Calculated properties

Formula	Symmetry	Case	Method	Remark	Result
thortveitite (scandium pyrosilicate)	-	vanadium at the Sc position, 1 in 8	r2SCAN+rVV10	-	cell spin magnetic moment 2 μ_B; largest on-site spin moment 1.679 μ_B
CrSnO₄	I4̄m2	neutral point defect Cr_Sn, 30-atom cell	HSEsol	-	cell spin magnetic moment 12 μ_B; largest on-site spin moment 1.995 μ_B
Ta₂VO₆	P3̄1m	neutral native vanadium interstitial, 27-atom cell	BLYP	-	cell spin magnetic moment 10 μ_B; largest on-site spin moment 2.349 μ_B
GaS (gallium monosulfide)	R3̄m	point defect Ti_Ga, 7.14% Ti	r2SCAN+D3(BJ)	-	cell spin magnetic moment 1 μ_B; largest on-site spin moment 0.782 μ_B
LiTiP₂O₇ (lithium titanium pyrophosphate)	P2₁	point defect Si_P (site 2 of 2), 1 in 8	vdW-DF-C09	-	cell spin magnetic moment 3 μ_B; largest on-site spin moment 0.777 μ_B
Sc₆ZnGeN₈	P4̄2m	point defect C_N (next to 1 Ge and 3 Sc), 1 in 16	GGA-PBEsol	-	cell spin magnetic moment 1 μ_B; largest on-site spin moment 0.436 μ_B
γ-tellurium(IV) oxide	-	point defect Br_O (next to 1 Te), 1 in 16	TASK	-	cell spin magnetic moment 0.996 μ_B; largest on-site spin moment 0.442 μ_B
MnPt₃O₈	-	point defect Cr_Pt in a sheet, 1 in 9	LDA+U	-	cell spin magnetic moment 11 μ_B; largest on-site spin moment 3.115 μ_B
InTaO4	Pnc2	Hg substituting for In, 1 in 4	r²SCAN	-	cell spin magnetic moment 1 μ_B; largest on-site spin moment 0.239 μ_B
Ba₅Hf₄S₁₃	I4/mmm	point defect Rb_Ba (site 2 of 3), 1 in 10	r2SCAN+rVV10	doubtful: the moment doesn't fit the electron count, so bands are partly filled on this k-mesh	cell spin magnetic moment 0.555 μ_B; largest on-site spin moment 0.057 μ_B
FeSi2	Cmce	Co substituting for Fe (site 2 of 2), 1 in 8	r²SCAN	-	cell spin magnetic moment 1 μ_B; largest on-site spin moment 0.390 μ_B
ordered AlSCl₀.₅Br₀.₅	Cm	neutral point defect V_Br, 36-atom cell	r2SCAN+D3(BJ)	-	cell spin magnetic moment 1 μ_B; largest on-site spin moment 0.292 μ_B
ordered Bi₂S₁.₅Te₁.₅	Cm	neutral point defect Te_Bi (site 3 of 4), 30-atom cell	PBEsol+D3(BJ)	doubtful: the moment doesn't fit the electron count, so bands are partly filled on this k-mesh	cell spin magnetic moment 0.774 μ_B; largest on-site spin moment 0.232 μ_B
zinc-blende InAs	F-43m	Na substituting for In, 1 in 16	TM	doubtful: the moment doesn't fit the electron count, so bands are partly filled on this k-mesh	cell spin magnetic moment 0.889 μ_B; largest on-site spin moment 0.068 μ_B
CuAu-type NiPt	-	point defect Ir_Pt, 1 in 16	GGA-PBEsol	doubtful	cell spin magnetic moment 14.54 μ_B
LaSF (lanthanum fluoride sulfide)	P6̄m2	point defect Se_F, 1 in 18	r²SCAN	-	cell spin magnetic moment 1 μ_B; largest on-site spin moment 0.338 μ_B
Mg₃MnN₃	Cmcm	neutral point defect V_Mn, 28-atom cell	LDA	-	cell spin magnetic moment 1 μ_B; largest on-site spin moment 0.830 μ_B
Ca₂NCl (calcium nitride chloride)	P6₃/mmc	neutral point defect V_Cl, 32-atom cell	MS1	-	cell spin magnetic moment 1 μ_B; largest on-site spin moment 0.016 μ_B
double perovskite Sr2AlTaO6	Fm-3m	Pd substituting for Al, 1 in 4	GGA-PBEsol	doubtful	cell spin magnetic moment 0.407 μ_B; largest on-site spin moment 0.246 μ_B
Li₃RhH₄	Cmcm	point defect Fe_Rh, 1 in 8	GGA-PBEsol	-	cell spin magnetic moment 1 μ_B; largest on-site spin moment 0.986 μ_B
ZnInAsTe	R3m	point defect Bi_Te, 1 in 7	LAK	doubtful	cell spin magnetic moment 0.250 μ_B; largest on-site spin moment 0.094 μ_B
MgGeSn₂O₆	R3	point defect Ga_Sn (site 2 of 2), 1 in 8	GGA-PBEsol	doubtful: the cell isn't fully relaxed	cell spin magnetic moment 0.994 μ_B; largest on-site spin moment 0.109 μ_B
NbCl₃Br	C2/m	neutral point defect V_Cl (2-fold site), 30-atom cell	r2SCAN+D3(BJ)	-	cell spin magnetic moment 1 μ_B; largest on-site spin moment 0.151 μ_B
TiSn₃S₈	C2/m	point defect Cr_Sn (site 1 of 2), 1 in 6	LDA	doubtful: the run may have ended in a false, metastable or unconverged electronic or spin state	cell spin magnetic moment 0.000 μ_B; largest on-site spin moment 0.000 μ_B